Computed values

DFT-PBEsol predicts that ordered CaCd₀.₅Zn₀.₅Se₂ in Fmm2 has a strong-absorption edge at α = 10 × 10⁴ cm⁻¹ of 2.829 eV, an optical reflectivity at a wavelength of 589 nm of 21.59 %, an optical constant n at 589 nm of 2.717, a k at 589 nm of 0.211, an optical constant n at 193 nm of 1.699 and a k at 193 nm of 1.630.
RS-DDH predicts that Ti₄Co₃IrP₄ in P4̄3m has a strong-absorption edge at α = 10 × 10⁴ cm⁻¹ of 2.350 eV, an optical reflectivity at a wavelength of 589 nm of 46.23 %, an optical constant n at 589 nm of 5.248, a k at 589 nm of 0.077, an optical constant n at 193 nm of 1.992 and a k at 193 nm of 2.035.
DFT (r2SCAN) predicts that Sr₂AgO₂Br in R3̄m has a strong-absorption edge at α = 10 × 10⁴ cm⁻¹ of 3.574 eV, an optical reflectivity at a wavelength of 589 nm of 11.83 %, an optical constant n at 589 nm of 2.048, a k at 589 nm of 0.000, an optical constant n at 193 nm of 1.872 and a k at 193 nm of 0.397.
DFT-PBEsol gives Cs₂CdAsH in P2₁/m a strong-absorption edge at α = 10 × 10⁴ cm⁻¹ of 1.743 eV, an optical reflectivity at a wavelength of 589 nm of 32.04 %, an optical constant n at 589 nm of 3.258, a k at 589 nm of 1.023, an optical constant n at 193 nm of 1.168 and a k at 193 nm of 1.132.
In the lab, unstrained SiC (moissanite, P63mc) shows a refractive index of 2.69 (single crystal). DFT (r2SCAN) gives silicon carbide in P3m1 (shear strain of +2.25% between the [112̄0] and [0001] directions) a strong-absorption edge at α = 10 × 10⁴ cm⁻¹ of 5.090 eV, an optical reflectivity at a wavelength of 589 nm of 20.37 %, an optical constant n at 589 nm of 2.645, a k at 589 nm of 0.000, an optical constant n at 193 nm of 3.898 and a k at 193 nm of 1.179.
DFT-PBEsol gives Sn2MgO3 in Pmn21 (-1% biaxial strain in the (001) plane) a strong-absorption edge at α = 10 × 10⁴ cm⁻¹ of 1.652 eV, an optical reflectivity at a wavelength of 589 nm of 27.24 %, an optical constant n at 589 nm of 2.908, a k at 589 nm of 0.845, an optical constant n at 193 nm of 1.581 and a k at 193 nm of 1.150.
HLE17 predicts that KAlSe2 in I4/mcm (+1.2% biaxial strain in the (001) plane) has a strong-absorption edge at α = 10 × 10⁴ cm⁻¹ of 4.479 eV, an optical reflectivity at a wavelength of 589 nm of 13.11 %, an optical constant n at 589 nm of 2.135, a k at 589 nm of 0.000, an optical constant n at 193 nm of 2.525 and a k at 193 nm of 1.671.
DFT (r2SCAN) gives gallium vanadate in P2/c a strong-absorption edge at α = 10 × 10⁴ cm⁻¹ of 2.397 eV, an optical reflectivity at a wavelength of 589 nm of 28.68 %, an optical constant n at 589 nm of 3.301, a k at 589 nm of 0.130, an optical constant n at 193 nm of 2.137 and a k at 193 nm of 1.263.
rev-vdW-DF2 predicts that SeOCl₂ in P2₁/m (P = 0.5 GPa) has a strong-absorption edge at α = 10 × 10⁴ cm⁻¹ of 3.000 eV, an optical reflectivity at a wavelength of 589 nm of 19.37 %, an optical constant n at 589 nm of 2.572, a k at 589 nm of 0.000, an optical constant n at 193 nm of 1.685 and a k at 193 nm of 0.360.
hybrid DFT (HSE06) gives SnAsS3 in C2/m a strong-absorption edge at α = 10 × 10⁴ cm⁻¹ of 2.457 eV, an optical reflectivity at a wavelength of 589 nm of 31.93 %, an optical constant n at 589 nm of 3.598 and a k at 193 nm of 2.007.
MVS predicts that chalcopyrite magnesium silicon phosphide in I4̄2d has a strong-absorption edge at α = 10 × 10⁴ cm⁻¹ of 3.346 eV, an optical reflectivity at a wavelength of 589 nm of 24.82 %, an optical constant n at 589 nm of 2.985, a k at 589 nm of 0.001, an optical constant n at 193 nm of 1.942 and a k at 193 nm of 2.583.
BEEF-vdW gives MnPt₃O₈ in R3̄m a strong-absorption edge at α = 10 × 10⁴ cm⁻¹ of 2.077 eV, an optical reflectivity at a wavelength of 589 nm of 31.68 %, an optical constant n at 589 nm of 3.501, a k at 589 nm of 0.490, an optical constant n at 193 nm of 1.677 and a k at 193 nm of 1.793.
Measurements on CsPbI3 (phase not stated) find a refractive index of 2.46 (at 435 nm). hybrid DFT (HSE06) predicts that cesium lead triiodide in Cmcm has a strong-absorption edge at α = 10 × 10⁴ cm⁻¹ of 3.298 eV, an optical reflectivity at a wavelength of 589 nm of 15.65 %, an optical constant n at 589 nm of 2.309, a k at 589 nm of 0.000, an optical constant n at 193 nm of 1.438 and a k at 193 nm of 0.538.
GW (G₀W₀@HSE06) predicts that hafnium germanate in C2/m (at the lattice parameters of TiGeO₄) has a strong-absorption edge at α = 10 × 10⁴ cm⁻¹ of 7.413 eV, an optical reflectivity at a wavelength of 589 nm of 8.921 %, an optical constant n at 589 nm of 1.852, a k at 589 nm of 0.000, an optical constant n at 193 nm of 2.104 and a k at 193 nm of 0.000.
r2SCAN+rVV10 predicts that mercury(II) cyanamide in P2₁/c ((001) plane strained biaxially by -1%) has a strong-absorption edge at α = 10 × 10⁴ cm⁻¹ of 3.224 eV, an optical reflectivity at a wavelength of 589 nm of 16.83 %, an optical constant n at 589 nm of 2.391, a k at 589 nm of 0.000, an optical constant n at 193 nm of 2.097 and a k at 193 nm of 1.191.
As measured, unstrained SnTe (Fm-3m) has a refractive index of 6.5 (at 1000 nm, 298 K). hybrid DFT (HSE06) gives rock salt tin(II) telluride (+1.5% axial strain along [111] at fixed cross-section) a strong-absorption edge at α = 10 × 10⁴ cm⁻¹ of 0.889 eV, an optical reflectivity at a wavelength of 589 nm of 76.15 %, an optical constant n at 589 nm of 3.966, a k at 589 nm of 6.469, an optical constant n at 193 nm of 1.495 and a k at 193 nm of 1.387.